zinc-blende GaAs (space group F-43m), Pt replacing Ga, charge -1; DFT-HSE06 (remark: rough, as its electronic state depends on the k-points); radial distance R of the 4 nearest As atoms from Pt 2.42 angstrom